Within PBE, the (100) facet of In3PAsSb (space group No. 44) (t_film = 4.4 Å) is found to have a surface energy per unit area of 0.35 J/m². A neutral W monovacancy in ordered W0.5Mo0.5O3 (space group No. 103) (32-atom supercell) was studied in PBEsol, where its average nearest-neighbor outward relaxation at the defect site equals -0.013 angstrom and its largest displacement of a host atom equals 0.197 angstrom. Within PBE, Ta2Mo3 (space group Fmmm) is found to have an electronic DOS in a window of about ±0.2 eV centered on the Fermi energy of 0.578 states/eV per atom, an isotropic shear modulus μ (Hill approximation) of 92.89 GPa and an E_VRH of 245.8 GPa. Within PET-OMat-S (machine-learned potential), a Bi-on-Se substitution in a sheet of SiSSe (1 of 12 replaced) is found to have a substitutional energy of 2.18 eV. Within r2SCAN, TaNb2N3 (space group Pmn21) is found to have a lattice parameter a of 2.948 angstrom, a b of 8.643 angstrom and a length of lattice vector c of 5.108 angstrom. Within PBEsol, Ag substituting for Cu in CoCuAl (space group F-43m) (1 in 8) is found to have a lattice parameter a of 5.515 angstrom, an average distance from the impurity site to the 8 nearest atoms of 2.520 angstrom and a change in average atomic volume of 2.509 %. Ta4Nb2CN5 (space group Pm) was studied in r2SCAN, where its theoretical band gap Eg equals 0.00 eV. Within PBE, a neutral O monovacancy (site 4 of 4) in HfSnSi2O8 (space group No. 35) (24-atom supercell) is found to have a theoretical widest gap in the density of states around EF of 1.433 eV and a theoretical energy separation between the highest filled and lowest empty states of 1.433 eV. Within HSE06, GeSb2Se2Te2 (space group R3m) is found to have a theoretical widest gap in the density of states around EF of 0.581 eV and a theoretical energy separation between the highest filled and lowest empty states of 0.581 eV. Within MACE-MPA-0 (machine-learned potential), ordered Sn0.125Si0.375Ge0.5 (space group No. 215) is found to have an enthalpy of formation of 0.07 eV/atom. The (010) facet of Tl2BiSbSe4 (space group No. 12) (t_film = 10.5 Å) was studied in HSE06, where its theoretical lowest direct band-gap energy E_dir equals 0.226 eV. Within rev-vdW-DF2, a Sb-on-Te substitution (next to 3 Mo) in TiMoTe4 (space group No. 187) (1 of 16 replaced) is found to have an electronic DOS in a window of about ±0.4 eV centered on the Fermi energy of 0.567 states/eV per atom.